Calculated properties

| crystal | system | method | remark | mean energy of the second-lowest majority-spin Ti d level in the conduction band relative to the VBM [eV] | E_min − E_VBM of the second-lowest majority-spin Ti d level in the conduction band [eV] | top of the second-lowest majority-spin Ti d-derived conduction-band level, measured from the valence band maximum [eV] | fractional occupancy of the second-lowest Ti d-derived level in the conduction band, majority spin [%] | fraction on the titanium atom of the second-lowest majority-spin Ti d level in the conduction band [%] |
|---|---|---|---|---|---|---|---|---|
| Ti-substituted beta-Ga2O3 (C2/m, Ga-site fraction 1.67%, dopant concentration 6.3×10²⁰ cm⁻³) | periodic neutral impurity centers, 6 O in the first coordination shell, pristine r2SCAN lattice vectors, non-SOC calculation | TASK on r2SCAN geometries | not checked against measurements | 7.02 | 6.68 | 7.53 | 0.0 | 38 |